DFT results

formula & symmetry & case & functional & remark & result \\
\hline
I⁻ + SnClI⁺ ion-pair channel of gas-phase SnClI$_{2}$ under electron impact & - & - & r2SCAN-D4//ωB97X-D3(BJ) & not checked against measurements & 0 K thermochemical threshold energy 7.19 eV \\
monoclinic indium gallium zinc oxide & P2/m & O$_{\mathrm{i}}$-Ga$_{\mathrm{Zn}}$, ordered cation sublattice, most stable configuration taken separately for each charge state & r2SCAN & not checked against measurements & relaxation volume in charge state -1 with the Fermi level at the valence band maximum 8.7 Å^3; ΔV$_{rel}$ (q = -1, E$_{F}$ = E$_{C}$) 5.6 Å^3; dΔE_f/dε for (001) in-plane biaxial strain (positive in tension), q = -1, ε$_{F}$ = 0 at the VBM -279 meV/%; first derivative of the defect formation energy with respect to tensile strain, [100] uniaxial stress, q = -1, Fermi level pinned at the top of the valence band -74 meV/% \\